Simulation summary

monoclinic HfO2 [P21/c], F on O's site next to Y on Hf's site, in its lowest form at each charge / HSEsol (remark: the supercell may bias an open shell's anisotropy; not checked against measurements) / rate of change of the formation energy with equibiaxial tensile strain in (001), charge +1, Fermi level at the top of the valence band: -109 meV/% / slope of defect formation energy vs. tensile strain, uniaxial stress along [100], charge +1, Fermi level at the valence band edge: -26 meV/%